PET-OMat-S (machine-learned potential) gives Li2MnSnSe4 (space group I-4) (+1.5% biaxial strain in the (110) plane) an E_strain of 1.717 meV/atom and a mean in-plane normal stress in the tension-positive convention of 0.697 GPa.